First-principles data

crystal, symmetry, system, experiment, theory, remark, result
Mo2C, Pnnm, "neutral vacancy on the C sublattice (VC), supercell of 24 atoms", -, LDA, "doubtful: the average over energy may be far from the value at the Fermi level itself, and can even change the other way", density of states within about 0.4 eV of the Fermi level 0.593 states/eV per atom
Ca3Mg4Sc, P4/mmm, -, -, PBEsol, -, bulk modulus 31 GPa
Ca3Cu8Ga3, P-1, "neutral Cu-on-Ga antisite (4-fold site), 28-atom cell", -, HSE06, -, density of states within about 0.4 eV of the Fermi level 0.325 states/eV per atom
Cu2InAlTe4(100) surface, I-42m, thickness t = 6.1 Å, -, r²SCAN+SOC, doubtful: it includes the strain energy of another functional's geometry, surface energy 0.51 J/m²
B2 IrAl, Pm-3m, "Sn substituting for Ir, 1 in 16", -, HSE06, -, substitution energy 5.50 eV
AlSbSe4, C2/m, "neutral vacancy on the Al sublattice (VAl), supercell of 36 atoms", -, HSE06+D3(BJ), -, density of states within about 0.4 eV of the Fermi level 0.150 states/eV per atom
FeAl3Si2, I4cm, "neutral vacancy on the Fe sublattice (VFe), pure-element reservoirs, 24-atom supercell", -, SevenNet-l3i5 (machine-learned potential), -, formation energy 2.54 eV
PtZnIn, -, "slab cut parallel to the (110) plane, ~11 Å thick, outermost In replaced by Sn", -, MS0, -, density of states within about 0.2 eV of the Fermi level 0.402 states/eV per atom
TiSiO4, P-421m, -, -, rigid-ion Morse (force field), -, shear modulus (Hill average) 137.6 GPa; Young's modulus (Hill average) 350.7 GPa; elastic constant C11 397.5 GPa; elastic constant C12 145.0 GPa; elastic constant C13 186.2 GPa; elastic constant C33 533.3 GPa
Hf3Co, Pm-3n, -, -, r2SCAN, -, density of states within about 0.4 eV of the Fermi level 1.238 states/eV per atom
TiWMoAl(110) surface, F-43m, thickness t = 4.4 Å, -, r2SCAN, -, mean distance to the nearest neighbour 2.538 Å; distance between the film's outermost nuclei 2.824 Å; shortest distance between two atoms 2.483 Å
WTe2, P-6m2, "2D sheet, N = 2 layers", -, rVV10, -, cleavage energy 0.47 J/m²
Sr3Bi2, R-3c, "substitutional Se impurity at the Bi site (SeBi), 1 of 12 replaced", -, r2SCAN, -, lattice constant a 8.419 Å; lattice constant c 22.32 Å; mean distance from the doped site to its 6 nearest neighbours 3.200 Å; change in volume per atom -1.548 %
YSc5S6, C2/m, "neutral vacancy on the Sc sublattice (VSc) (site 1 of 3), pure-element reservoirs, 36-atom supercell", -, HSE06, doubtful: it includes the strain energy of another functional's geometry, formation energy 0.62 eV
Y3Au2Al, P4/mmm, "neutral antisite Al on the Au sublattice (AlAu), supercell of 24 atoms", -, PBEsol, -, density of states within about 0.4 eV of the Fermi level 0.648 states/eV per atom
Rh5Ni4(001) surface, I4/mmm, thickness t = 5.5 Å, -, r2SCAN, -, net magnetic moment 1.01 μB per atom
YCuOSe, P4/nmm, "(100) surface, 7.7 Å film", "bulk YCuOSe (P4/nmm): optical gap = 2.58 eV (polycrystal, bulk)", HISS, -, calculated smallest direct gap 2.227 eV
Sc3Ir2In3, P-62m, "neutral antisite Sc on the Ir sublattice (ScIr), supercell of 24 atoms", -, LDA, -, density of states within about 0.4 eV of the Fermi level 0.616 states/eV per atom
IrCo14Pt, P4/mmm, -, -, r2SCAN, -, density of states within about 0.4 eV of the Fermi level 0.819 states/eV per atom; spin polarisation near the Fermi level -65.71 %; largest spin moment on one atom 1.985 μB
Ir4Ni5(110) surface, I4/mmm, thickness t = 11.0 Å, -, HSE06, -, calculated band gap 0.00 eV
Ba4CaAl5Sn, P-6m2, -, -, PBEsol, -, density of states within about 0.4 eV of the Fermi level 0.416 states/eV per atom
Ta3NbNi4Pt4, Pmm2, -, -, MS-PBEl, -, density of states within about 0.4 eV of the Fermi level 0.639 states/eV per atom
Sr4Sb2N(100) surface, I4/mmm, thickness t = 5.0 Å, -, PBEsol, -, work function 3.39 eV
AlGeO3, P-31m, -, -, rSCAN, -, volume 11.7 Å³ per atom
PtAu4Ag, Cmmm, "neutral antisite Au on the Ag sublattice (AuAg), pure-element reservoirs, 36-atom supercell", -, PBEsol, -, formation energy 0.14 eV
LaCu2SnSb, -, "(110) film, about 9 Å thick ({100} on the underlying tetragonal axes), with Ag for the outermost Cu", -, HSE06, doubtful, density of states within about 0.2 eV of the Fermi level 0.312 states/eV per atom
Ga2PAs, -, "(010) film, about 14 Å thick ({11-20} on the underlying hexagonal axes)", -, PBEsol, -, electron affinity 4.36 eV
alpha-P3N5, C2/c, "substitutional Se impurity at the N site (SeN) (site 2 of 3), 1 of 20 replaced", -, HSE06, -, substitution energy 5.24 eV
Zn2NI(001) surface, Pnma, thickness t = 11.8 Å, -, PBEsol, -, surface energy 0.74 J/m²
Y4Ni3PdAs4, Pmm2, -, -, PBEsol, doubtful: the cell and its end members may not have kept one structure, energy of mixing from YPdAs and YNiAs in the Pnma structure 21.89 meV/atom
MoPt5, -, "slab cut parallel to the (010) plane, ~12 Å thick, outermost Pt replaced by Au", -, r2SCAN, -, work function 5.22 eV
Rh6In3B2Sn2, P-62m, "neutral vacancy on the Rh sublattice (VRh), supercell of 26 atoms", -, r2SCAN, -, density of states within about 0.4 eV of the Fermi level 0.345 states/eV per atom